Calculated properties

When a surface O atom (bonded to 2 Ta, and to Hf of the adsorbate; 2.9 Å below the adsorbate-free surface's top heavy atom) beside intact adsorbed HfCl4 on amorphous Ta2O5 surface at a coverage of 4.7 OH per nm² (θ = 0.79 nm⁻²) is calculated with r2SCAN+rVV10 (remark: one small patch, and a learned potential made the glass; the surface is metastable, as it has a lower form), the d_min(O–Ta) is 1.95 Å, the largest bond length d(O–Ta) is 2.12 Å and the surface–adsorbate O–Hf bond length is 2.18 Å.